DFT results

- tetragonal Al₅Ti₂ (I4/mmm), point defect V_{Ti}×, 35-atom cell: r²SCAN average outward relaxation of the first-neighbor shell around the defect -0.023 angstrom, greatest distance moved by any host atom 0.097 angstrom